Computed values

crystal & space group & system & method & remark & result \\
\hline
Sr₂NiO₃Cl & P4/nmm & (100)-oriented surface, t_film = 3.8 Å & HISS & doubtful: it includes the strain energy of another functional's geometry & specific surface energy 0.7 J/m² \\
TiPdGe & P-6m2 & neutral Ti-on-Ge antisite, 36-atom cell & GGA-PBEsol & - & near-Fermi-level density of states (DOS, window half-width ≈ 0.4 eV) 0.738 states/eV per atom \\
TiV4W & F-43m & Hf substituting for V, 1 in 16 & r2SCAN meta-GGA & - & substitutional energy 1.4 eV \\
PbSnSSe & P2₁/m & (010)-oriented surface, t_film = 6.3 Å & HSE06 hybrid DFT & - & CBM depth below vacuum 3.7 eV \\